Q: What does DFT (PBE) give for HfFeSe (No. 216)?
A: The density of states at the Fermi level is 0.089 states/eV per atom.